{"compound": "Al2In3N3Sb2", "space_group": "R3m, no. 160", "method": "r²SCAN", "lowest optical phonon frequency at Γ (imaginary shown as negative) [1/cm]": 20.26}